Calculated properties

MgYAlSi2 in P3m1, #156 by PET-OMat-S (machine-learned potential) → ΔHf -0.37 eV per atom
GaAlS3 in Cc, #9, ε_[001] = +1.5%, uniaxial by SOGGA11-X → computed minimum direct band gap 5.238 eV
Na2MnGeS4 in I-4 by HISS → maximum spin magnetic moment on a single atom 4.505 Bohr magnetons
Bi3SbS3Te3 in Pm, #6 by SevenNet-0+D3(BJ) (machine-learned potential) → cell volume per atom 29.0 Å³ per atom
MgHgSi2As4 in I-4, #82 by AM05 → hole eff. mass (directional harmonic avg.) 0.171 m_e
Cu2ZrS3 in C2/m by HSE06 hybrid DFT → avg. NN distance at the Zr site (9 neighbors) 2.711 angstrom
Fr2Na3Br5 in C2/m, #12 by DFT (PBEsol) → orientationally averaged electronic relative permittivity εr,∞ 2.885, long-wavelength index of refraction (isotropic average) 1.698
AlSnSeS in Ima2 by r2SCAN meta-GGA → density 4.236 g/cm³, mean nearest-neighbour distance 2.489 angstrom, unit-cell edge length a 6.149 angstrom, b-axis lattice constant 8.117 angstrom, c-axis lattice parameter 8.064 angstrom, S–neighbour distance averaged over the 2 closest atoms 2.268 angstrom
CdMg3Se3Te in R3m, #160 by SevenNet-l3i5 (machine-learned potential) → incompressibility 41 GPa
CuAl5 in C2/m by rev-vdW-DF2 → D(E) averaged from about 0.4 eV below to about 0.4 eV above EF 0.381 states/eV per atom
RbSbO2 in C2/c by PET-OMat-S (machine-learned potential) → cell volume per atom 22.6 Å³ per atom
CdY2O4 in Cmcm, #63 by r2SCAN+D3(BJ) → total (electronic + ionic) dielectric constant 26.8
Zn2PtAg in P4/mmm, #123 by HSE06 hybrid DFT → D(E) averaged from about 0.2 eV below to about 0.2 eV above EF 0.229 states/eV per atom
SrCuZnGa in R3m, #160 by HSE06 hybrid DFT → D(E) averaged from about 0.2 eV below to about 0.2 eV above EF 0.511 states/eV per atom, avg. Fermi velocity vF 5.482 10⁵ m/s
Cu2HgSnSe2Te2 in Fmm2, #42 by r2SCAN meta-GGA (remark: without LO-TO splitting) → top zone-centre optical mode 208 cm^-1
SrPtAuZn in R3m, #160 by MACE-MPA-0 (machine-learned potential) → lowest zone-center optical phonon frequency (negative if imaginary) 74.42 cm^-1